Computed values

We ran DFT-r2SCAN on Mn1 Pd1 Sc2 (space group No. 123) and found that its magnetic moment is 0.83 μ_B/atom. When As1 Eu1 Ge1 Ru2 (space group No. 107) is calculated with DFT-r2SCAN, the magnetic moment is 1.36 μ_B/atom. When S6 Ta2 V1 (space group No. 8) is calculated with r2SCAN+rVV10, the magnetic moment is 0.00 μ_B/atom. We ran DFT-r2SCAN on La2AgSn (space group P4/mmm) and found that its magnetic moment is 0.12 μ_B/atom. We ran r2SCAN+U+rVV10 on Cs3Na3MnCl8 (space group R-3m) and found that its magnetic moment is 0.33 μ_B/atom. We ran r2SCAN+rVV10 on Cr2 Cu1 Te4 (space group No. 227) and found that its magnetic moment is 0.78 μ_B/atom. As measured, it has a saturation moment per atom of 0.704 μB (spinel, 4 K). We ran DFT-r2SCAN on Ga1 Ni9 Sn2 (space group No. 123) and found that its magnetic moment is 0.00 μ_B/atom. When Ti2Co2In (space group Cmmm) is calculated with DFT-r2SCAN, the magnetic moment is 0.00 μ_B/atom. When Co1 Ge2 Mg1 O6 (space group No. 2) is calculated with r2SCAN+U, the magnetic moment is 0.00 μ_B/atom. When Co4 Ni2 Y3 (space group No. 187) is calculated with DFT-r2SCAN, the magnetic moment is 0.18 μ_B/atom. We ran r2SCAN+U on CeCr2VO6 (space group R3) and found that its magnetic moment is 0.30 μ_B/atom. When Cs1 K2 O2 Pt1 (space group No. 58) is calculated with r2SCAN+rVV10, the magnetic moment is 0.17 μ_B/atom. We ran r2SCAN+U on InCrAsO6 (space group P42nm) and found that its magnetic moment is 0.22 μ_B/atom. We ran DFT-r2SCAN on Co6 Ge6 Y1 (space group No. 71) and found that its magnetic moment is 0.00 μ_B/atom. We ran DFT-r2SCAN on B3 Ca4 Gd1 O10 (space group No. 8) and found that its magnetic moment is 0.00 μ_B/atom. When B4 H16 U1 (space group No. 63) is calculated with r2SCAN+rVV10, the magnetic moment is 0.10 μ_B/atom.